{"formula": "Sr2TiMnO6", "sg": "No. 123", "xc": "GGA-PBEsol", "remark": "not the ground state", "formation energy [eV/atom]": -2.83}